We ran HSEsol on the (110) zinc-blende AlAs surface (6.0 Å slab) and found that its CBM depth below vacuum is 4.9 eV. Measurements on AlAs (F-43m) find an electron affinity of 3.5 eV (approximate value).
When the (001) rock-salt YN surface (space group Fm-3m, cubic) (9.8 Å slab) is calculated with DFT-PBEsol, the calculated electronic band gap is 0.2 eV. As measured, bulk YN (Fm-3m) has a band gap of 1.5 eV.